When Al1 Re2 Sb1 Y2 (Amm2) is calculated with SevenNet-l3i5 (machine-learned potential), the lowest optical phonon at the zone centre (negative if imaginary) is 63.47 cm⁻¹.